First-principles data

Compound, Symmetry, Case, Method, Remark, Result
a-InGaZnO₄ (cooling rate 270 K/ps), -, "O atom (bonded to 3 In and 1 Zn; 2.92 Å from the defect) at interstitial H (charge +1; as a hydroxyl; nearest metals Zn at 2.4 Å, Zn at 2.5 Å, Zn at 2.6 Å, Ga at 2.6 Å and In at 2.6 Å)", DFT (r2SCAN), "not checked against measurements; a learned potential made the glass; without the cell's charged background, about 0.2 eV higher per unit of positive charge; with the core hole its sign may differ", initial-state O 1s binding-energy shift (relative to its element's mean in the defect-free film) 0.29 eV; initial-state O 1s binding-energy shift (relative to the same atom without the defect) 0.17 eV
a-Al₂O₃ with a surface OH coverage of 7.2 per nm², -, "reaction C6H6N* + H2O → aniline + OH* at a full inhibitor layer of aniline (bound by aniline + OH* → C6H6N* + H2O; 4.5 per nm²), lateral cell area: 1.11 nm²", ωB97M-V//r2SCAN+rVV10, r2SCAN+rVV10 missed its lab check on layers' densities and losses; one patch of a glass that a learned potential made; the slab has a lower form, reaction energy (from the separated reactants to the adsorbed products) -0.68 eV; reaction energy (from the separated reactants to the separated products) 0.00 eV; desorption energy of the gaseous product 0.68 eV
the reaction SiIN(C(CH3)(NCH3))(CH3)* → SiN(C(CH3)(NCH3))(CH3)* + I* on Ni/Si-terminated NiSi(111), -, -, rev-vdW-DF2, the surface itself rearranges, Si-I distance in the transition state (breaking bond) 2.79 Å; magnitude of the transition state's imaginary frequency (rigid slab) 29 cm-1; net Bader charge on the adsorbate in the transition state -0.42 e; zero-point correction to the forward barrier 0.00 eV
"otherwise H-covered Ge(001)-2×1, strained by −1.5% in its plane", -, "reaction Cl* + H* → HCl(g) (recombinative desorption) with one atom from each of two neighbouring top atoms that aren't dimerised (GeH-Cl and GeH-H), 2.48 nm² cell", r2SCAN+rVV10, not checked against measurements, "reaction energy (to the separated products) 0.54 eV; reaction energy (to the adsorbed products, before desorption) 0.38 eV; desorption energy of the gaseous product 0.16 eV"
Ir, No. 225, "vacancy-mediated jump of one In solute atom into an adjacent vacant Ir site, d = 2.72 Å, Δ(x, y, z) = (0, 0.5, 0.5) in fractional coordinates", PBEsol + a wind-force scattering model, the same calculation in r2SCAN missed its lab check; its sign is often wrong in transition metals, "electron-wind coefficient K, the wind's effective charge times the resistivity (negative if pushed along the electron flow) (current along the jump) 46 μΩ cm"
Si₂H₆(ad) → 2 SiH₃(ad) on Mo(110) (N(CH₃)₂ precoverage: 4.5 nm⁻²), -, simulation cell of 1.12 nm² in the surface plane, rev-vdW-DF2, "this method missed its lab check on clean surfaces' barriers; it may split as it lands; only an estimate, as no saddle converged", activation barrier from the adsorbed reactant 0.84 eV
gaseous Si(OH)2(OMe)2, -, name: dihydroxydimethoxysilane, ωB97M-V without VV10//ωB97X-D3(BJ), -, dipole moment 0.24 D
4H-SiC, No. 186, "nearest-neighbor O_C–Oᵢ pair, 4H polytype, charge 0, C1 but nearly Cs symmetry, local vibrational mode: the highest of 3, an asymmetric Si-O-Si stretch", RPBE at r2SCAN's lattice, -, harmonic wavenumber 1097 cm-1
aqueous cleavage of the Si-N bond of SiCl(OH)2-NHSiH3 (a cluster model of nitride with leftover Cl) by HF with H3O⁺, -, "with 3 extra water molecules treated explicitly, 1 mol L⁻¹ preassembled etchant, via an associative pathway", r2SCAN-D4/SMD//B3LYP-D4, this method missed its lab check, "Gibbs energy of the reactant complex relative to the separated reactants (25 °C) 22.4 kJ/mol; Gibbs energy of the first transition state relative to the separated reactants (Si-F forms, 25 °C) 45.8 kJ/mol; Gibbs energy of the intermediate relative to the separated reactants (adduct, 25 °C) -24.6 kJ/mol; Gibbs energy of the second transition state relative to the separated reactants (Si-N breaks, 25 °C) 4.9 kJ/mol; Gibbs energy of the product complex relative to the separated reactants (25 °C) -60.2 kJ/mol"
dissociative ionization of gas-phase CHFI₂ by electron impact to give CHFI⁺ + I + 2e⁻, -, -, r2SCAN-D4//ωB97X-D3(BJ), -, thermochemical threshold energy at 0 K 10.13 eV
reaction acac* → CH3C(O)CHC(CH2)O* + H* on Al-terminated θ-CuAl2(001), -, acac: acetylacetonate, r2SCAN+rVV10//rev-vdW-DF2, the same calculation in rev-vdW-DF2 missed its lab check; the surface itself rearranges, activation barrier from the adsorbed reactant 1.30 eV
free pair of neutral sodium and technetium atoms, -, "head-on approach along the lowest potential curve found, at the stated c.m. energy", scalar-relativistic r2SCAN, not checked against measurements; r2SCAN's free Tc atom has a configuration that isn't the lowest in CCSD(T), distance of closest approach (at 1 eV) 2.041 Å; distance of closest approach (at 3 eV) 1.831 Å; distance of closest approach (at 10 eV) 1.522 Å; distance of closest approach (at 30 eV) 1.251 Å; distance of closest approach (at 100 eV) 0.955 Å; distance of closest approach (at 300 eV) 0.703 Å
gaseous HfCpBr3, -, name: tribromo(cyclopentadienyl)hafnium, ωB97X-D3(BJ), -, shortest Hf-C distance (center to ligand) 2.467 Å; longest Hf-C distance (center to ligand) 2.478 Å; Hf-Br distance (center to ligand) 2.493 Å; Br-Hf-Br angle 105 degrees; smallest Br-Hf-Cp angle 113 degrees; largest Br-Hf-Cp angle 114 degrees
wurtzite GaN, P63mc, "interstitial W, net spin 2 μB at charge +2 and 1 μB at charge +1, in a metastable form at charge +2", DFT (r2SCAN), "the carrier changes its orbital on the way; such barriers missed their lab check, and real ones can be far lower", classical capture barrier from the configuration-coordinate curves (electron capture at charge +2) 0.00 eV; Marcus capture barrier (electron capture at charge +2) 0.01 eV; Marcus capture barrier (hole capture at charge +1) 0.15 eV
a-HfO₂ with a surface OH coverage of 6.7 per nm², -, "reaction C4H4N* + H2O → pyrrole + OH* at a full inhibitor layer of pyrrole (bound by pyrrole + OH* → C4H4N* + H2O; 3.3 per nm²), 10 Pa gas pressure, 1.19 nm² cell", transition-state theory on optB88-vdW//r2SCAN+rVV10, r2SCAN+rVV10 missed its lab check on layers' densities and losses; a higher saddle may lie on the way; one patch of a glass that a learned potential made, Arrhenius activation energy of the reaction from the adsorbed state (250 °C) 0.58 eV; log10 of the rate constant of the reaction from the adsorbed state in s⁻¹ (250 °C) 6.4; log10 of the reverse rate constant in s⁻¹ (250 °C) 4.3; log10 of the reaction probability per collision (250 °C) -1.3
PH₂⁻ formation from gaseous PH₂(SiH₃) by electron-induced dipolar dissociation with loss of SiH₃⁺, -, -, PBE0-D3(BJ)//ωB97X-D3(BJ), not checked against measurements, thermochemical threshold energy at 0 K 10.03 eV
"SiOCH model surface of methylated a-SiO₂ (2.8 Si-CH₃/nm², 1.4 OH/nm²)", -, "reaction O-[C4H12NSi]* + Ru(acac)3 → O-Ru(acac)2* + [C4H12NSi]acac (Ru(acac)3 = tris(acetylacetonato)ruthenium) at a full inhibitor layer of bis(dimethylamino)dimethylsilane (bound by SiMe2(NMe2)2 + H* → SiC4H12N* + C2H7N; 0.7 per nm²), 10 Pa gas pressure, 1.45 nm² cell", transition-state theory on optB88-vdW//r2SCAN+rVV10, not checked against measurements; a higher saddle may lie on the way; crowded by its periodic images; one patch of a glass that a learned potential made; the slab may have a lower form; with estimated vibrations, log10 of the rate constant of the reaction from the adsorbed state in s⁻¹ (250 °C) -25.0
amorphous indium gallium zinc oxide with an atomic ratio of In:Ga:Zn = 1:3:6, -, "O atom (of a hydroxyl; neighbours Zn at 2.08 Å (which has 5 O), Zn at 2.15 Å (5 O), In at 2.32 Å (6 O); H at 0.966 Å; 0.97 Å from the defect) at interstitial H (charge +1; as a hydroxyl; nearest metals Zn at 2.5 Å, Zn at 2.5 Å, Zn at 2.5 Å, In at 2.6 Å and Zn at 3.1 Å), 1 eV broadening, energies calibrated against the measured ZnO peak", r2SCAN with a full core hole, such values missed their lab check; a learned potential made the glass, onset of the O K-edge absorption (where the cross-section reaches 0.25 Mb) 533.18 eV; centroid of the O K-edge absorption (over 528 to 548 eV) 539.50 eV; peak energy of the O K-edge absorption (1st of 3 peaks) 534.9 eV; peak energy of the O K-edge absorption (2nd of 3 peaks) 539.7 eV; peak energy of the O K-edge absorption (3rd of 3 peaks) 544.4 eV
interstitial H in amorphous In-Ga-Zn-O with an In:Ga:Zn atomic ratio of 5:1:3, -, "sample #5, 168 atoms", r2SCAN + transition-state theory, "a learned potential made the glass; the activation energy is too high, to judge by measurements", "log10 of the defect's diffusivity in cm²/s (charge +1, at 100 °C) -22.3; log10 of the defect's diffusivity in cm²/s (charge +1, at 200 °C) -17.6; log10 of the defect's diffusivity in cm²/s (charge +1, at 300 °C) -14.5; log10 of the defect's diffusivity in cm²/s (charge +1, at 400 °C) -12.3"
gas-phase dissociative ionization e⁻ + nacnac → CH3NC(CH3)CHCCH3⁺ (rearranged) + NMe + 2 e⁻, -, "parent molecule: the neutral radical of the N,N'-dimethyl-2,4-pentanediiminato ligand", PBE0-D3(BJ)//ωB97X-D3(BJ), not checked against measurements, thermochemical threshold energy at 0 K 9.19 eV
a-GaZnO (Ga:Zn = 5:1), -, "Ga atom (neighbours O at 1.82, 1.87 and 1.89 Å; nearest metal Ga at 2.83 Å; 1.71 Å from the defect) with the most spin in its sphere at an O vacancy (charge +1; the missing O was bonded to 3 Ga and 1 Zn; nearest metals Ga at 1.7 Å, Ga at 2.1 Å, Ga at 2.1 Å, Zn at 2.7 Å and Ga at 3.5 Å)", DFT (r2SCAN), not checked against measurements; a learned potential made the glass; this method's Ga and In couplings were 30 to 70% too small in two measured radicals; the isotropic part lacks core polarization; this form is never the stable one in HSE06, isotropic ⁶⁹Ga hyperfine coupling 1575 MHz; principal ⁶⁹Ga hyperfine value (smallest in size) 1507 MHz; principal ⁶⁹Ga hyperfine value (middle in size) 1508 MHz; principal ⁶⁹Ga hyperfine value (largest in size) 1711 MHz
elementary step CHCHCHCCCH* → CHCHCHCC* + CH* over the Si termination of hexagonal MoSi₂(10-11), -, -, rev-vdW-DF2, not checked against measurements, reaction energy (each species adsorbed separately) -0.24 eV
elementary step SiClCH₂CHCH₂* → SiCH₂CHCH₂* + Cl* on the Si-terminated (011) surface of PtSi (axes b < a < c), -, -, rev-vdW-DF2, "this method missed its lab check; the barrier may be far too high, as the path may not begin at the reactant's lowest pose", activation barrier from the adsorbed reactant 0.60 eV
Ru(CH2CHCH2)(cod) adsorbed on Ru(0001), -, "cod: 1,5-cyclooctadiene", r2SCAN+rVV10//rev-vdW-DF2, the same calculation in rev-vdW-DF2 missed its lab check, "formation energy (against Ru(s), CH4(g) and H2(g)) 9.94 eV"
gaseous MoO2Br, -, -, ωB97M-V//PBE0-D3(BJ), -, ground-state spin multiplicity 2
lone aluminum adatom on suspended monolayer 1H-WSe₂ with one oxygen dopant replacing an Se atom of the upper face, -, -, r2SCAN+rVV10, this method missed its lab check, "binding energy (at its deepest site, against the free atom, positive if bound) 1.80 eV; energy relative to the free atom (at the transition state for passing through) 1.29 eV; energy relative to bulk Al (at its deepest site) 1.94 eV; energy relative to bulk Al (at the transition state for passing through) 5.02 eV; energy relative to an adatom on the pristine sheet (at its deepest site) -0.84 eV; energy relative to an adatom on the pristine sheet (at the transition state for passing through) 2.24 eV"
H-terminated Si(001)-(2×1) with rebonded SB steps, -, "reaction SnH4(g) + H* → SnH3* + H2(g) (exchange with a surface group; the two bonds swap partners) at a surface Si atom that is rebonded to a step, 4.73 nm² slab cell", HSE06-D3(BJ)//r2SCAN+rVV10 with a ωB97M-V cluster correction, not checked against measurements, "adsorption energy before reaction (negative if bound) -0.35 eV; reaction energy (from the separated reactants to the separated products) -0.47 eV; reaction energy (from the separated reactants to the adsorbed products, before desorption) -0.50 eV; desorption energy of the gaseous product 0.03 eV"
free pair of neutral magnesium and lead atoms, -, "classical trajectories on the repulsive branch of the lowest potential curve found, at the stated c.m. energy", scalar-relativistic CCSD(T), not checked against measurements, momentum-transfer cross section (at 100 eV) 4.13 Å²
interstitial O in amorphous In-Ga-Zn oxide (In:Ga:Zn = 2:1:1), -, "at a site where it rests at charge 0 as a peroxide ion, with O bonded to Zn at 2.06 Å, In at 2.18 Å, In at 2.40 Å, and O bonded to In at 2.16 Å, In at 2.19 Å, Zn at 2.28 Å", DFT (r2SCAN), "a learned potential made the glass; not checked against measurements, and a related check on crystals missed; one site in one model", transition level above valence band (0/-2) 0.34 eV
polar Pca2₁ phase of HfO₂ with 6.25 cat.% La and compensating vacancies on 1.56% of O sites, -, "(001) film, +1% biaxial strain, Hf₃₀La₂O₆₃ SQS cell, single domain, axis 1 = long axis, axis 3 ∥ P (fluorite reference)", r2SCAN+rVV10, -, clamped-ion piezoelectric constant e33 0.56 C/m²; internal-strain part of the piezoelectric constant e33 -2.30 C/m²; clamped-ion elastic constant C33 427 GPa
the gas-phase reaction Y(NEt2)3 + H2O → Y(NEt2)2(OH) + HNEt2, -, -, r2SCAN-D4//PBE0-D3(BJ), not checked against measurements, reaction enthalpy at 298 K -65.4 kJ/mol
gas-phase electron-impact dissociative ionization IrH₂Cl + e⁻ → Cl⁺ + IrH₂ + 2e⁻, -, -, ωB97M-V//ωB97X-D3(BJ), not checked against measurements, thermochemical threshold energy at 0 K 16.40 eV